With harmonic transition-state theory on r²SCAN+rVV10//rev-vdW-DF2, we obtain for the reaction Ru(PhEt)(chd)* → Ru(cyclo[C(CHCH3)CHCHCHCHCH])(chd)* + H* on Ru(0001) precovered with 7.5 NH per nm² (1.59 nm² cell, PhEt: ethylbenzene, chd: 1,3-cyclohexadiene) (remark: the same calculation in rev-vdW-DF2 missed its lab check on clean surfaces' barriers; may be too fast, as any rise to the separated fragments isn't counted) a log₁₀ of the forward rate constant kf (s⁻¹) at 200 °C of 11.9, a log₁₀ of the forward rate constant kf (s⁻¹) at 300 °C of 12.0 and a log₁₀ of the forward rate constant kf (s⁻¹) at 400 °C of 12.1.
Calculations on the reaction Mo((CH3)3CN)Cl* → Mo((CH3)3CN)* + Cl* on Mo(110) with harmonic transition-state theory on r²SCAN+rVV10//rev-vdW-DF2 (remark: the same calculation in rev-vdW-DF2 missed its lab check on barriers) yield a log₁₀ of the forward rate constant kf (s⁻¹) at 200 °C of 8.8, a log₁₀ of the forward rate constant kf (s⁻¹) at 300 °C of 9.5 and a log₁₀ of the forward rate constant kf (s⁻¹) at 400 °C of 10.0.